Simulation summary

Formula & Space group & System & Functional & Remark & Surface energy σ [J m-2] \\
\hline
(01-12)-oriented SrNi4O8 surface & No. 166 & - & r2SCAN+U+rVV10 & - & 0.97 \\
ScGaGe & Cmcm & (010) surface & r²SCAN & - & 0.79 \\
(11-20)-oriented LiBaSnTaO6 surface & No. 146 & - & r²SCAN & - & 1.19 \\
(10-11)-oriented lithium nitride surface & No. 176 & - & r²SCAN & - & 0.64 \\
(001)-oriented Y4In2Se7 surface & No. 12 & - & r2SCAN+rVV10 & may be polar & 0.66 \\
HfZr3SnB2N2 & P63mc & (10-11) surface & PBEsol & - & 2.28 \\
(010)-oriented Pb5La2S8 surface & No. 12 & - & r2SCAN+rVV10 & - & 0.48 \\
(331)-oriented K2Pd6Si surface & No. 225 & - & r²SCAN & - & 0.76 \\
(021)-oriented TaNi surface & No. 63 & without spin polarization & r²SCAN & - & 2.69 \\
Zn3As2S2 & I41/amd & (101) surface & r2SCAN+rVV10 & - & 0.57 \\
Mg27Cd8SnTe36 & P-4m2 & (112) surface & r²SCAN & - & 0.48 \\
(11-20)-oriented C51S surface & No. 146 & - & r²SCAN & may be polar & 3.73 \\
(021)-oriented Nb5Ge3B surface & No. 62 & - & r²SCAN & - & 1.86 \\
(311)-oriented NbFeBeAl surface & No. 216 & without spin polarization & r²SCAN & may be polar & 2.83 \\
(10-10)-oriented Ti3Mo2Ru2 surface & No. 166 & - & r²SCAN & - & 2.93 \\
(01-1)-oriented Ag13Zn2 surface & No. 2 & - & r²SCAN & - & 1.00 \\